An In_Hf-Sn_Hf pair in m-HfO2 (charge -1, atom: Sn with 7 O at 2.04 to 2.43 Å, part of the defect) was studied in r²SCAN ΔSCF (remark: such values missed their lab check, which had only other elements), where its Sn 3d XPS chemical shift vs. Sn on the Hf site (q = 0) equals -0.23 eV, its initial-state component of the Sn 3d XPS chemical shift, referenced to tin substituting for hafnium in the 0 charge state equals -0.24 eV and its final-state contribution to the Sn 3d core-level shift relative to Sn on the Hf site in charge state 0 equals 0.01 eV.